Computed values

| compound | symmetry | theory | specific heat capacity at 300 K [J/g·K] |
|---|---|---|---|
| Ge₇SnTe₈ | No. 160 | r2SCAN+rVV10 | 0.240 |
| Gd₃InO₆ | No. 148 | DFT-r2SCAN | 0.306 |